Computed values

crystal & symmetry & case & method & remark & result \\
\hline
FeK2C4O4 & Fddd & Mn substitutional on Fe, 1 in every 4 substituted & SCAN+rVV10 & - & net spin moment of the cell 1 μB; largest spin moment on one atom 0.224 μB \\
CoHfSr4O8 & Cmmm & neutral vacant Sr site (site 2 of 2), 28 atoms/cell & r²SCAN & doubtful & net spin moment of the cell 4 μB; largest spin moment on one atom 1.338 μB \\
Mg2InCr3S8 & R-3m & Zn substituting for Cr, 1 in 6 & r²SCAN+rVV10 & not the ground state & net spin moment of the cell 14 μB; largest spin moment on one atom 2.908 μB \\
AlLa3MgS7 & P63 & Cl substitutional on S (site 3 of 3), 1 in every 14 substituted & PBEsol & doubtful & net spin moment of the cell 0.298 μB; largest spin moment on one atom 0.026 μB \\
Pt3MnO8 & - & neutral vacant Pt site in a sheet, 36 atoms/cell & PBEsol & not the ground state & net spin moment of the cell 7 μB; largest spin moment on one atom 2.578 μB \\
Ir7Mo & Fm-3m & Co substitutional on Ir (next to 12 Ir), 1 in every 28 substituted & r²SCAN & doubtful & net spin moment of the cell 0.974 μB; largest spin moment on one atom 1.891 μB \\
AlSr3O4F & I4/mcm & La substitutional on Sr (10-fold site), 1 in every 12 substituted & WC & doubtful: the moment doesn't fit the electron count, so bands are partly filled on this k-mesh & net spin moment of the cell 0.887 μB; largest spin moment on one atom 0.258 μB \\
Lu2Si2O7 (lutetium disilicate) & P21/c & neutral vacant Si site, 44 atoms/cell & r²SCAN & - & net spin moment of the cell 4 μB; largest spin moment on one atom 0.953 μB \\
wurtzite cadmium(II) telluride & - & Ir substitutional on Cd, 1 in every 18 substituted & HSE06 & - & net spin moment of the cell 3 μB; largest spin moment on one atom 1.640 μB \\
In2Tl3I5 & C2/m & Cd substitutional on In, 1 in every 6 substituted & r²SCAN & - & net spin moment of the cell 1 μB; largest spin moment on one atom 0.477 μB \\
KInP & C2/m & neutral In vacancy, 36-atom cell & r²SCAN & doubtful & net spin moment of the cell 0.498 μB; largest spin moment on one atom 0.135 μB \\
Sn3Ge2S5Se5 & P1 & P substitutional on S (site 2 of 5), 1 in every 10 substituted & SCAN+rVV10 & - & net spin moment of the cell 0.989 μB; largest spin moment on one atom 0.213 μB \\
ferroelectric orthorhombic zirconium oxide & - & Cd substitutional on Zr, doped with 12.5% cadmium & mTASK & - & net spin moment of the cell 2 μB; largest spin moment on one atom 0.474 μB \\
UB2O6 (uranyl metaborate) & - & neutral vacant O site (next to 1 U) in a sheet, 27 atoms/cell & r²SCAN & doubtful & net spin moment of the cell 2 μB \\
OsBaF6 & R-3m & Y substitutional on Ba, 1 in every 4 substituted & r²SCAN+rVV10 & - & net spin moment of the cell 7 μB; largest spin moment on one atom 1.140 μB \\
InCuNi4 & F-43m & neutral vacant Ni site, 24 atoms/cell & r²SCAN & doubtful & net spin moment of the cell 5.584 μB \\
AlGaSb2 & I-42d & Ti substitutional on Al, 1 in every 10 substituted & r²SCAN & - & net spin moment of the cell 1 μB; largest spin moment on one atom 0.940 μB \\
γ-magnesium orthogermanate & - & P substitutional on O, 1 in every 32 substituted & BLYP & - & net spin moment of the cell 0.999 μB; largest spin moment on one atom 0.360 μB \\
Ba2RuAlO6 & Fm-3m & neutral Ba vacancy, 30-atom cell & r²SCAN & not the ground state; doubtful: two programs disagree under PBEsol & net spin moment of the cell 7.001 μB; largest spin moment on one atom 1.808 μB \\
CuMnRhSe4 & Imma & Sb substituting for Se (next to 1 Cu, 2 Mn and 1 Rh), 1 in 16 & HSEsol & not the ground state & net spin moment of the cell 12.18 μB; largest spin moment on one atom 3.888 μB \\
Cd3SeTe2 & Cc & Sb substituting for Se, 1 in 6 & r²SCAN+D4 & doubtful: the moment doesn't fit the electron count, so bands are partly filled on this k-mesh & net spin moment of the cell 0.782 μB; largest spin moment on one atom 0.187 μB \\
Co6CaSb4 & P-6m2 & Pb substitutional on Sb (9-fold site), 1 in every 12 substituted & AM05 & doubtful & net spin moment of the cell 0.001 μB; largest spin moment on one atom 0.002 μB \\
CuLi4NBr2 & Immm & Te substitutional on Br, 1 in every 10 substituted & HISS & - & net spin moment of the cell 1 μB \\
Y3Sc2Al2N7 & C2/m & O substituting for N (next to 3 Al and 3 Y), 1 in 21 & MS-B86bl & doubtful & net spin moment of the cell 0.377 μB; largest spin moment on one atom 0.038 μB \\
NiCoLa2O6 & R-3 & Sn substitutional on Ni, 1 in every 4 substituted & SOGGA & doubtful: the moment doesn't fit the electron count, so bands are partly filled on this k-mesh & net spin moment of the cell 7.703 μB; largest spin moment on one atom 1.256 μB \\
ScYN2 & R3m & neutral N self-interstitial, 48 atoms/cell & AM05 & - & net spin moment of the cell 0.981 μB; largest spin moment on one atom 0.178 μB \\
TiClI2 & Ama2 & Hf substitutional on Ti, 1 in every 8 substituted & r²SCAN+rVV10 & doubtful & net spin moment of the cell 5.999 μB \\
SrHOBr & P63mc & N substituting for O, 1 in 8 & r²SCAN+D3(BJ) & - & net spin moment of the cell 1 μB \\
AgSe2NbO7 & Cmcm & Ga substitutional on Se, 1 in every 8 substituted & r²SCAN+rVV10 & - & net spin moment of the cell 1 μB; largest spin moment on one atom 0.309 μB \\
Y2C3N6 & R-3c & Ti substitutional on Y, 1 in every 8 substituted & PBEsol & - & net spin moment of the cell 1 μB; largest spin moment on one atom 0.754 μB \\
CsNaPb2Br6 & R3 & neutral Li interstitial, 30-atom cell & r²SCAN & - & net spin moment of the cell 1 μB; largest spin moment on one atom 0.405 μB \\
CrCaF5 & C2/m & Ni substitutional on Cr (site 1 of 2), 1 in every 4 substituted & r²SCAN & doubtful & net spin moment of the cell 0.269 μB; largest spin moment on one atom 2.730 μB \\